DFT results

Compound  Symmetry  System  Theory  Remark  Result
Al₃P₂As  Pmn2₁, no. 31  -  PET-OMAD-S (machine-learned potential)  -  GH 40.26 GPa; Young's modulus (Voigt–Reuss–Hill average) 103.0 GPa; Hill-averaged Poisson ratio 0.279; Vickers hardness HV from an empirical formula 6.080 GPa; longitudinal wave velocity of the polycrystalline aggregate 6.803 km s⁻¹; transverse sound velocity vt of the polycrystalline aggregate 3.766 km s⁻¹
BeCd3TeS3  R3m  -  PBEsol+D3  -  GH 21.31 GPa; Young's modulus (Voigt–Reuss–Hill average) 57.71 GPa; single-crystal elastic constant C11 94.62 GPa; single-crystal elastic constant C12 46.77 GPa; single-crystal elastic constant C13 50.04 GPa
Ga3Al2Bi4Sb  P1  -  PET-OMat-S (machine-learned potential)  -  GH 22.24 GPa; Young's modulus (Voigt–Reuss–Hill average) 55.41 GPa; highest Γ-point phonon frequency of the simulation cell 274.0 1/cm; mixing energy relative to Ga₃Al₂Sb₅ and Ga₃Al₂Bi₅ in the C2 structure 4.113 meV/atom; Hill-averaged Poisson ratio 0.246; longitudinal wave velocity of the polycrystalline aggregate 3.276 km s⁻¹
ScIrAg6  Fm-3m  -  PET-MAD-S 1.6 (machine-learned potential)  -  GH 37.37 GPa; Young's modulus (Voigt–Reuss–Hill average) 101.8 GPa; single-crystal elastic constant C11 143.6 GPa; single-crystal elastic constant C12 111.5 GPa; single-crystal elastic constant C44 65.10 GPa; Hill-averaged Poisson ratio 0.361
LaGa₂Cu₃O₆  C2/m, no. 12  -  MACE-MPA-0+D3(BJ) (machine-learned potential)  -  GH 41.90 GPa; Young's modulus (Voigt–Reuss–Hill average) 112.7 GPa; highest Γ-point phonon frequency of the simulation cell 698.6 1/cm; Hill-averaged Poisson ratio 0.345; longitudinal wave velocity of the polycrystalline aggregate 5.448 km s⁻¹; transverse sound velocity vt of the polycrystalline aggregate 2.647 km s⁻¹
LiMgBi  P63mc  -  PET-OMAD-S+D3(BJ) (machine-learned potential)  -  GH 9.88 GPa; Young's modulus (Voigt–Reuss–Hill average) 27.13 GPa; single-crystal elastic constant C11 57.21 GPa; single-crystal elastic constant C12 45.43 GPa; single-crystal elastic constant C13 21.66 GPa; single-crystal elastic constant C33 42.46 GPa
ordered ScHf₀.₅Zr₀.₅Ti₂Sb₂  Amm2, no. 38  -  PET-OMat-S (machine-learned potential)  -  GH 48.96 GPa; Young's modulus (Voigt–Reuss–Hill average) 126.8 GPa; highest Γ-point phonon frequency of the simulation cell 272.2 1/cm; mixing energy relative to ScHfTi₂Sb₂ and ScZrTi₂Sb₂ in the I4mm structure 0.118 meV/atom; Hill-averaged Poisson ratio 0.295; longitudinal wave velocity of the polycrystalline aggregate 4.929 km s⁻¹
SrRu₂GeAs  I4mm, no. 107  -  PET-OMat-S (machine-learned potential)  -  GH 54.76 GPa; Young's modulus (Voigt–Reuss–Hill average) 132.3 GPa; single-crystal elastic constant C11 184.8 GPa; single-crystal elastic constant C12 55.59 GPa; single-crystal elastic constant C13 37.91 GPa; single-crystal elastic constant C33 92.47 GPa
InAl4P4Sb  R3m  -  PET-MAD-S 1.6+D3(BJ) (machine-learned potential)  -  GH 36.64 GPa; Young's modulus (Voigt–Reuss–Hill average) 93.80 GPa; single-crystal elastic constant C11 123.3 GPa; single-crystal elastic constant C12 46.71 GPa; single-crystal elastic constant C13 38.93 GPa; single-crystal elastic constant C33 143.9 GPa
PtZnAu₂  I4/mmm, no. 139  -  PET-OMAD-S (machine-learned potential)  -  GH 39.43 GPa; Young's modulus (Voigt–Reuss–Hill average) 109.4 GPa; highest Γ-point phonon frequency of the simulation cell 174.3 1/cm; Hill-averaged Poisson ratio 0.387; longitudinal wave velocity of the polycrystalline aggregate 3.508 km s⁻¹; transverse sound velocity vt of the polycrystalline aggregate 1.507 km s⁻¹
Ba2RhVO6  Fm-3m  -  DFT-r2SCAN  -  GH 94.40 GPa; Young's modulus (Voigt–Reuss–Hill average) 240.9 GPa; single-crystal elastic constant C11 289.7 GPa; single-crystal elastic constant C12 124.2 GPa; single-crystal elastic constant C44 103.1 GPa
LuWF₆  Fm3̄m, no. 225  -  SevenNet-0 (machine-learned potential)  -  GH 25.38 GPa; Young's modulus (Voigt–Reuss–Hill average) 68.63 GPa; single-crystal elastic constant C11 189.3 GPa; single-crystal elastic constant C12 21.27 GPa; single-crystal elastic constant C44 7.91 GPa; Hill-averaged Poisson ratio 0.352
Er4Au3Li  P4/mmm  -  PET-OMat-S (machine-learned potential)  not the ground state  GH 25.86 GPa; Young's modulus (Voigt–Reuss–Hill average) 67.89 GPa; single-crystal elastic constant C11 99.26 GPa; single-crystal elastic constant C12 51.56 GPa; single-crystal elastic constant C13 44.85 GPa; single-crystal elastic constant C33 71.84 GPa
Al₂GaB₆  R3̄m, no. 166  -  PET-MAD-S 1.6 (machine-learned potential)  -  GH 123.5 GPa; Young's modulus (Voigt–Reuss–Hill average) 302.4 GPa; highest Γ-point phonon frequency of the simulation cell 927.4 1/cm; mixing energy relative to AlB₂ and GaB₂ in the P6/mmm structure 29.30 meV/atom; Hill-averaged Poisson ratio 0.225
Mg4InGaAs2N8  Pm  -  DFT-PBEsol  -  GH 71.82 GPa; Young's modulus (Voigt–Reuss–Hill average) 184.5 GPa; Hill-averaged Poisson ratio 0.284; longitudinal wave velocity of the polycrystalline aggregate 7.211 km s⁻¹; transverse sound velocity vt of the polycrystalline aggregate 3.957 km s⁻¹
VPSe  Immm  -  DFT-r2SCAN  doubtful  GH 85.67 GPa; Young's modulus (Voigt–Reuss–Hill average) 207.9 GPa; Hill-averaged Poisson ratio 0.214; longitudinal wave velocity of the polycrystalline aggregate 6.401 km s⁻¹; transverse sound velocity vt of the polycrystalline aggregate 3.863 km s⁻¹; Debye temperature (elastic) 509.9 K
ZrNbAl₄  F4̄3m, no. 216  -  MACE-MPA-0 (machine-learned potential)  -  GH 86.59 GPa; Young's modulus (Voigt–Reuss–Hill average) 218.3 GPa; single-crystal elastic constant C11 266.5 GPa; single-crystal elastic constant C12 94.54 GPa; single-crystal elastic constant C44 87.01 GPa; Hill-averaged Poisson ratio 0.260
BaSiCl6  Fm-3m  -  DFT-PBEsol  -  GH 7.34 GPa; Young's modulus (Voigt–Reuss–Hill average) 19.99 GPa; single-crystal elastic constant C11 61.44 GPa; single-crystal elastic constant C12 5.33 GPa; single-crystal elastic constant C44 1.57 GPa; highest Γ-point phonon frequency of the simulation cell 386.0 1/cm
ordered Al₀.₂₅Ga₀.₇₅O  C2, no. 5  -  DFT-PBEsol  -  GH 52.29 GPa; Young's modulus (Voigt–Reuss–Hill average) 133.6 GPa; highest Γ-point phonon frequency of the simulation cell 668.8 1/cm; mixing energy relative to GaO and AlO in the Immm structure -25.19 meV/atom; Hill-averaged Poisson ratio 0.277; longitudinal wave velocity of the polycrystalline aggregate 6.006 km s⁻¹
CdAs2  I4122  at 3 GPa  DFT-PBEsol  -  GH 18.68 GPa; Young's modulus (Voigt–Reuss–Hill average) 50.75 GPa; single-crystal elastic constant C11 61.18 GPa; single-crystal elastic constant C12 54.62 GPa; single-crystal elastic constant C13 53.10 GPa
BaCu₄As₂  Cmmm, no. 65  -  MACE-MPA-0 (machine-learned potential)  -  GH 21.56 GPa; Young's modulus (Voigt–Reuss–Hill average) 56.73 GPa; Hill-averaged Poisson ratio 0.315; longitudinal wave velocity of the polycrystalline aggregate 3.465 km s⁻¹; transverse sound velocity vt of the polycrystalline aggregate 1.799 km s⁻¹; Debye temperature (elastic) 223.6 K
Ba₂SeH₂  I4/mmm, no. 139  -  BEEF-vdW  -  GH 15.57 GPa; Young's modulus (Voigt–Reuss–Hill average) 40.15 GPa; single-crystal elastic constant C11 72.94 GPa; single-crystal elastic constant C12 8.53 GPa; single-crystal elastic constant C13 16.31 GPa
FeIr₃Rh  Cm, no. 8  -  PET-OMat-S (machine-learned potential)  not the ground state  GH 184.9 GPa; Young's modulus (Voigt–Reuss–Hill average) 431.1 GPa; highest Γ-point phonon frequency of the simulation cell 221.2 1/cm; mixing energy relative to FeIr₄ and FeRh₄ in the I4/m structure -11.45 meV/atom; Hill-averaged Poisson ratio 0.166; longitudinal wave velocity of the polycrystalline aggregate 5.083 km s⁻¹
Au₂CuVTe₄  P4̄2m, no. 111  -  DFT-PBEsol  -  GH 16.26 GPa; Young's modulus (Voigt–Reuss–Hill average) 41.54 GPa; single-crystal elastic constant C11 54.55 GPa; single-crystal elastic constant C12 19.51 GPa; single-crystal elastic constant C13 19.85 GPa; single-crystal elastic constant C33 52.65 GPa
ordered Ta₁.₅Nb₀.₅VC₃  P3m1, no. 156  -  PET-OMAD-S (machine-learned potential)  -  GH 164.4 GPa; Young's modulus (Voigt–Reuss–Hill average) 416.2 GPa; single-crystal elastic constant C11 508.1 GPa; single-crystal elastic constant C12 174.5 GPa; single-crystal elastic constant C13 211.0 GPa; single-crystal elastic constant C33 452.6 GPa
Hf2ZrTe3H6  Cm  -  PET-OMAD-S (machine-learned potential)  -  GH 73.77 GPa; Young's modulus (Voigt–Reuss–Hill average) 170.8 GPa; Hill-averaged Poisson ratio 0.158; longitudinal wave velocity of the polycrystalline aggregate 4.574 km s⁻¹; transverse sound velocity vt of the polycrystalline aggregate 2.916 km s⁻¹; Debye temperature (elastic) 402.2 K
MgNbPt₂  P4/mmm, no. 123  -  PET-OMat-S (machine-learned potential)  -  GH 85.11 GPa; Young's modulus (Voigt–Reuss–Hill average) 216.4 GPa; single-crystal elastic constant C11 290.3 GPa; single-crystal elastic constant C12 70.10 GPa; single-crystal elastic constant C13 118.7 GPa; single-crystal elastic constant C33 226.0 GPa
TiTaMnNi  F-43m  -  MACE-MPA-0 (machine-learned potential)  -  GH 54.90 GPa; Young's modulus (Voigt–Reuss–Hill average) 149.4 GPa; single-crystal elastic constant C11 249.2 GPa; single-crystal elastic constant C12 144.1 GPa; single-crystal elastic constant C44 56.52 GPa; Hill-averaged Poisson ratio 0.361
IrPtGeSi  Pmn21  -  PET-OMat-S (machine-learned potential)  -  GH 81.85 GPa; Young's modulus (Voigt–Reuss–Hill average) 213.3 GPa; Hill-averaged Poisson ratio 0.303; longitudinal wave velocity of the polycrystalline aggregate 4.723 km s⁻¹; transverse sound velocity vt of the polycrystalline aggregate 2.511 km s⁻¹; Debye temperature (elastic) 334.3 K
Ag2SiSe3  Cmc21  -  PET-OMAD-S (machine-learned potential)  -  GH 13.86 GPa; Young's modulus (Voigt–Reuss–Hill average) 37.99 GPa; Hill-averaged Poisson ratio 0.370; longitudinal wave velocity of the polycrystalline aggregate 3.478 km s⁻¹; transverse sound velocity vt of the polycrystalline aggregate 1.578 km s⁻¹; Debye temperature (elastic) 183.9 K
ordered HgS₀.₇₅Te₀.₂₅  R3m, no. 160  -  Stillinger-Weber (force field)  -  GH 19.11 GPa; Young's modulus (Voigt–Reuss–Hill average) 51.78 GPa; single-crystal elastic constant C11 84.63 GPa; single-crystal elastic constant C12 46.56 GPa; single-crystal elastic constant C13 45.07 GPa; single-crystal elastic constant C33 94.20 GPa
Ta8Al  I4/mmm  -  EAM (force field)  -  GH 60.17 GPa; Young's modulus (Voigt–Reuss–Hill average) 161.1 GPa; single-crystal elastic constant C11 225.0 GPa; single-crystal elastic constant C12 138.4 GPa; single-crystal elastic constant C13 136.5 GPa; single-crystal elastic constant C33 220.7 GPa